## tetragonal Ni<sub>3</sub>Fe<sub>4</sub> in I4/mmm
mBEEF results
total magnetic moment per atom: 1.91 μB per atom

## CoC4N2H4F2 in Cmmm
SOGGA11 results
remark: not the ground state
total magnetic moment per atom: 0.23 μB per atom

## cubic MnTiF<sub>6</sub> in Fm-3m, ε<sub>biax</sub> = -0.5% in the (111) plane
HSE results
total magnetic moment per atom: 0.62 μB per atom

## cubic MnAl in Pm-3m, +1.5% [111] uniaxial strain
r²SCAN results
total magnetic moment per atom: 1.59 μB per atom

## rhombohedral BaOsF<sub>6</sub> in R-3
WC results
total magnetic moment per atom: 0.25 μB per atom

## triclinic Fe<sub>2</sub>As<sub>2</sub>N<sub>3</sub>Br<sub>3</sub> in P1, using the Fe<sub>2</sub>P<sub>2</sub>N<sub>3</sub>Br<sub>3</sub> cell parameters
HSE results
total magnetic moment per atom: 0.00 μB per atom

## tetragonal WMn<sub>2</sub>Al in P4/mmm
LDA results
remark: doubtful
total magnetic moment per atom: 0.00 μB per atom

## orthorhombic Rb<sub>2</sub>CuBrCl<sub>2</sub>I in Amm2
revTPSS results
remark: not the ground state; doubtful: the run may have ended in a false, metastable or unconverged electronic or spin state
total magnetic moment per atom: 0.00 μB per atom

## ReFe2Al in F-43m
GGA-PBEsol results
total magnetic moment per atom: 0.70 μB per atom

## monoclinic CrPd<sub>6</sub>Au<sub>2</sub> in C2/m
HSE12s results
remark: not the ground state
total magnetic moment per atom: 0.38 μB per atom

## orthorhombic La<sub>4</sub>CoPdN<sub>4</sub> in Cmmm
PBEsol+SOC results
total magnetic moment per atom: 0.15 μB per atom

## triclinic C<sub>4</sub>H<sub>24</sub>Cl<sub>2</sub>N<sub>8</sub>NiO<sub>8</sub>S<sub>4</sub> in P-1
MGGAC results
total magnetic moment per atom: 0.04 μB per atom